Calculated properties

Compound, Symmetry, Case, Theory, Result
wurtzite AlN, P63mc, "B on Al's site next to Si on Al's site, charge 0, C1 symmetry", HSE06 at r²SCAN's lattice, average B–N bond length over 3 bonds to the defect B 1.592 Å; minimum Si-N bond distance at the defect site 1.689 Å
wurtzite GaN, -, "B–P complex (B_Ga–P_N), q = 0, point group Cs", r2SCAN, average B–N bond length over 3 bonds to the defect B 1.641 Å; total spin moment m_spin 0 Bohr magnetons